Within DFT-PBEsol, ilmenite-type SnCaO3(0001) (10.2-Å-thick slab) is found to have an electron affinity of 1.37 eV. A sheet of HfS2 was studied in DFT (LDA), where its electron affinity equals 5.37 eV.